Simulation summary

ZrCe3O7 (space group No. 63); r2SCAN+U; net magnetization 0.2 μ_B/atom
Cs2TlMg2F7 (space group I4/mmm); DFT (r2SCAN); hole effective mass in the ab plane 1.3 m₀
Nb3Cr2Ru (space group P4/mmm); DFT (r2SCAN); interband ε2 at 3 eV 26; interband ε2 at 5 eV 17
ScCuZn (space group P-6m2); DFT (r2SCAN); interband ε2 at 3 eV 7.1; interband ε2 at 5 eV 9.9
Ba2Ta5O9 (space group P4/mmm); DFT (r2SCAN) (remark: metallic, and in good metals electrons carry most of the heat); ratio of bulk to shear moduli (K/G) 1.64; compressional wave velocity 6.03 km s⁻¹; transverse sound velocity 3.50 km s⁻¹; average speed of sound 3.88 km s⁻¹; ΘD 488 K; minimal lattice thermal conductivity (k_min) 1.3 W/m-K
AlCu2Zr3 (space group No. 123); DFT (r2SCAN); electric field gradient Vzz at Cu -0.69 ×10²¹ V/m²; Cu quadrupolar asymmetry parameter ηQ 0.00; Cu quadrupolar coupling constant CQ (absolute value) 3.68 MHz; position of the highest-frequency peak in the copper NQR spectrum 1.84 MHz; electric field gradient Vzz at Al -2.44 ×10²¹ V/m²; Al quadrupolar asymmetry parameter ηQ 0.00
Y2FeB6 (space group Pbam); DFT (r2SCAN); atomic volume 10 A^3/atom
SnIn2O5 (space group No. 63), 119Sn Mössbauer parameters; DFT (r2SCAN); Sn Mössbauer isomer shift with respect to CaSnO3 or SnO2 0.16 mm/s; Sn quadrupole splitting -0.87 mm/s; electric field gradient Vzz at Sn 10.1 ×10²¹ V/m²; Sn quadrupolar asymmetry parameter ηQ 0.44
Ag3K2FrP2 (space group No. 166); r2SCAN+rVV10; mean Bader atomic volume of francium 40.0 Å³; mean Bader atomic volume of potassium 21.1 Å³; mean Bader atomic volume of silver 24.5 Å³; mean Bader atomic volume of phosphorus 31.6 Å³
tetragonal SiS2; DFT (r2SCAN); mean Bader atomic volume of silicon 5.9 Å³; mean Bader atomic volume of sulfur 30.6 Å³
PaScSr2O6 (space group No. 14); r2SCAN shifted to the HSE06 gap; photon energy at which the direct absorption coefficient reaches 1 μm⁻¹ 5.94 eV; calculated blueshift of the absorption onset from the bandgap 0.52 eV; photon energy at which the direct absorption coefficient reaches 10 μm⁻¹ 6.27 eV; coefficient of direct absorption for 589 nm light 0.00 per μm; limiting efficiency of a 0.5-micrometre-thick solar cell based on the direct absorption spectrum 0.0 %
LaMg3Ni8 (space group R3m); DFT (r2SCAN); electric field gradient Vzz at La -1.67 ×10²¹ V/m²; La quadrupolar asymmetry parameter ηQ 0.00; La quadrupolar coupling constant CQ (absolute value) 8.33 MHz; position of the highest-frequency peak in the lanthanum NQR spectrum 1.78 MHz
RuCoFeGe (space group No. 216); DFT (r2SCAN); nearest-neighbour Co–Ge distance 2.53 Å; nearest-neighbour Fe–Co distance 2.53 Å; nearest-neighbour Fe–Ru distance 2.53 Å
Rb7Au4H (space group C2/m); DFT (r2SCAN); electric field gradient Vzz at H 0.13 ×10²¹ V/m²; H quadrupolar asymmetry parameter ηQ 0.32; H quadrupolar coupling constant CQ (absolute value) 0.0092 MHz; position of the highest-frequency peak in the hydrogen NQR spectrum 0.0076 MHz
Tl2Cs3Br7 (space group No. 139); r2SCAN+rVV10; Tl 6s projected DOS at the Fermi level (states/eV per Tl atom) 0.41; Tl 6p projected DOS at the Fermi level (states/eV per Tl atom) 0.056; Br 4p projected DOS at the Fermi level (states/eV per Br atom) 0.17
CoCr2SeS3 (space group Imm2); DFT (r2SCAN); mean Bader charge on cobalt atoms 0.92 e; mean Bader charge on chromium atoms 1.38 e; mean Bader charge on selenium atoms -0.80 e; mean Bader charge on sulfur atoms -0.96 e
Pt3Te2 (space group No. 15); DFT (r2SCAN); E_f -0.2 eV atom⁻¹
RhLaAs (space group No. 109); DFT (r2SCAN); CIE 1976 lightness 76; CIE a* 2; CIELAB b* 9; metric chroma C*ab 10
CoLaB (space group No. 129); r2SCAN+rVV10; wavelength at the reflectance minimum 420 nm; reflectance at the dip 37 %
Pd3Mg (space group No. 139); DFT (r2SCAN); interband ε2 at 0.5 eV 65; interband ε2 at 0.75 eV 50; interband ε2 at 1 eV 36; interband ε2 at 1.25 eV 27; interband ε2 at 1.5 eV 21; interband ε2 at 2 eV 23
Pt2RhB (space group No. 8); DFT (r2SCAN); mean Bader atomic volume of rhodium 14.2 Å³; mean Bader atomic volume of platinum 16.2 Å³; mean Bader atomic volume of boron 5.6 Å³
PtSrN (space group No. 131); DFT (r2SCAN); bandgap calculated with spin–orbit coupling (SOC) 0.00 eV
La2I3Cl3 (space group P-6); r2SCAN+rVV10; nearest-neighbour La–Cl distance 2.96 Å; nearest-neighbour La–I distance 3.30 Å
GaZrSi (space group No. 63); DFT (r2SCAN); atomic volume 17 A^3/atom